Computed values

Q: What does PBEsol on HSE06 geometries give for Zn on Ga's site next to a vacancy of N in wurtzite GaN (P63mc) (charge +1, spin 1/2, about Cs symmetry, nucleus: Ga with 4 N at 1.93 to 2.00 Å, 5.28 Å from the atom with the most spin, mean of 2 alike) (remark: this charge is never the stable one)?
A: The quadrupole coupling eQVzz/h of ⁶⁹Ga is 15.4 MHz and the net spin on the atom (in its Voronoi cell) is 0.004 electrons.